First-principles data

compound; space group; case; theory; remark; result; experiment
Al2SbAs; R3m, no. 160; -; r²SCAN+rVV10; -; "ρ 4.02 g/cm3; formation energy ΔEcp relative to the most competing phases 44 meV atom⁻¹; atomization energy per atom 3.71 eV atom⁻¹"; -
rubidium barium tantalum oxide RbBaTaO4; P4/nmm, no. 129; -; r²SCAN+rVV10; -; "ρ 6.90 g/cm3; formation energy ΔEcp relative to the most competing phases -8 meV atom⁻¹; atomization energy per atom 6.27 eV atom⁻¹"; -
thallium cadmium oxide Tl4CdO3; R-3m, no. 166; -; DD-r²SCANH with spin-orbit coupling; -; DD-r2SCANH minimum direct gap minus fundamental gap 0.08 eV; -
WPt3; Cm; (001) surface; r2SCAN; -; E_surf 2.30 J/m2; -
molybdenum aluminum silicide MoAlSi; Fdd2, no. 43; -; r2SCAN; -; average volume per atom 14.2 Å³ per atom; -
SrRhAl2; Cmcm; -; r2SCAN; -; "shear modulus G 36 GPa; elastic modulus 90 GPa"; -
Nb5N6; C2/m; -; r2SCAN; -; total magnetic moment per atom 0.00 μB/atom; -
lanthanum fluoride LaF3; Pnma, no. 62; (210) slab; r2SCAN; -; E_surf 0.70 J/m2; -
(01-1) (C3AsN3BrF7)(C3AsN3F8)3 surface; P1, no. 1; -; r²SCAN+rVV10; -; E_surf 0.11 J/m2; -
cobalt zirconium bromide Co2Zr25Br48; R3m, no. 160; -; r²SCAN+rVV10; -; total magnetic moment per atom 0.00 μB/atom; -
scandium platinum arsenide Sc2PtAs; Cmcm, no. 63; -; r2SCAN; -; "ρ 7.55 g/cm3; formation energy ΔEcp relative to the most competing phases 112 meV atom⁻¹; atomization energy per atom 5.50 eV atom⁻¹; DOS(EF) 0.56 per eV per atom"; -
(102) Hg2Zn2Se3S surface; C2, no. 5; -; r2SCAN; -; E_surf 0.32 J/m2; -
lautite (CuAsS); Pnma, no. 62; (201) slab; r2SCAN; -; E_surf 0.46 J/m2; -
calcium cerium uranium oxide CaCe2UO8; I4/mmm, no. 139; -; HSE06; -; total magnetic moment per atom 0.00 μB/atom; -
thulium titanium oxide Tm2TiO5; Pnma, no. 62; -; r2SCAN; -; bulk modulus 159 GPa; -
InAlSeS; C2/c, no. 15; -; HSE06; -; "calculated lowest direct bandgap 2.20 eV; calculated Eg^SOC 2.14 eV"; -
lead hafnium oxide Pb2HfO6; P4_2/mnm, no. 136; -; HSE06; -; calculated lowest direct bandgap 2.18 eV; -
BaMn3Co8Sn3As2; P4/mmm, no. 123; -; r2SCAN; the magnetic order is undecided; total magnetic moment per atom 0.00 μB/atom; -
LiCuO2; Pnma; -; r2SCAN; -; average volume per atom 9.2 Å³ per atom; -
LiCrSiO4; Pnma, no. 62; neutral missing O atom, O-rich; r²SCAN+U; -; E_f 5.91 eV; -
AuZn16Sn8Si8P31; P1, no. 1; -; r2SCAN; -; E_form -0.30 eV atom⁻¹; -
Sr3Zn2As2S2; R-3m, no. 166; -; r²SCAN+rVV10; -; average volume per atom 24.3 Å³ per atom; -
beta-ZnB4O7; -; -; r2SCAN; -; total magnetic moment per atom 0.00 μB/atom; -
ReRuP; Pnma; -; r2SCAN; -; bulk modulus 294 GPa; -
(041) LaI2Br surface; Cmcm, no. 63; -; r²SCAN+rVV10; -; E_surf 0.10 J/m2; -
IrPt6AuSi4; P-43m; -; r2SCAN; -; E_form -0.65 eV atom⁻¹; -
Hg2(SH)SCl; P2_1/m, no. 11; -; HSE06+D3; -; average volume per atom 22.7 Å³ per atom; -
SnP; I4mm; -; r2SCAN; -; "ρ 5.54 g/cm3; formation energy ΔEcp relative to the most competing phases 43 meV atom⁻¹; atomization energy per atom 3.32 eV atom⁻¹; DOS(EF) 0.24 per eV per atom"; density = 5.68 g/cm³ (GeP type, tetragonal, high-pressure phase quenched to ambient, powder X-ray diffraction)
titanium cobalt germanide TiCo6Ge6; P6/mmm, no. 191; (10-11) slab; r2SCAN; -; E_surf 1.54 J/m2; -
MnCdZn14Ge16As24P8; P1, no. 1; -; r2SCAN; -; total magnetic moment per atom 0.00 μB/atom; -
scandium rhenium nitride ScReN3; Cmcm, no. 63; -; r2SCAN; -; "shear modulus G 140 GPa; elastic modulus 358 GPa"; -
(001) RbSiF5 surface; P2_1/c, no. 14; -; r²SCAN+rVV10; -; E_surf 0.25 J/m2; -